{"formula": "Na3Rh(NO2)6", "sg": "R-3m, #166", "xc": "r²SCAN", "mn* parallel to the (001) plane [m_0]": 7.6, "electron effective mass along [001] [m_0]": 12}
{"formula": "K2Cu2ThSe4", "sg": "C2/m, #12", "xc": "r²SCAN+rVV10", "electron effective mass along [001] [m_0]": 0.56, "electron mass parallel to the b-axis [m_0]": 0.56, "effective electron mass along a* [m_0]": 6.1}
{"formula": "ordered Cs1.5Li0.5CoBr4", "sg": "P-3m1, #164", "xc": "r²SCAN+U+rVV10", "electron effective mass along [001] [m_0]": 9.0}
{"formula": "MnGeF4", "sg": "Pmn21, #31", "xc": "r²SCAN+U", "electron mass parallel to the b-axis [m_0]": 0.83, "electron effective mass along the a axis [m_0]": 0.86, "electron effective mass along [001] [m_0]": 1.1}
{"formula": "BaSr2MnO5", "sg": "I4/mcm, #140", "xc": "r²SCAN+U", "electron effective mass along [001] [m_0]": 29}
{"formula": "CsSb4O6I", "sg": "P6/mmm, #191", "xc": "r²SCAN+rVV10", "mn* parallel to the (001) plane [m_0]": 0.52, "electron effective mass along [001] [m_0]": 1.4}
{"formula": "CuZnF5", "sg": "P21/c, #14", "xc": "r²SCAN", "electron effective mass me* at 5° from c [m_0]": 2.2, "electron mass parallel to the b-axis [m_0]": 14, "effective mass of electrons at an angle of 5° to the normal of the (100) plane [m_0]": 28}
{"formula": "C12H8CoN2O6", "sg": "C2/c, #15", "xc": "r²SCAN+rVV10", "electron effective mass along an axis tilted 19 degrees from [101] [m_0]": 3.9, "electron mass parallel to the b-axis [m_0]": 7.9, "electron effective mass along an axis tilted 15 degrees from [10−1] [m_0]": 19}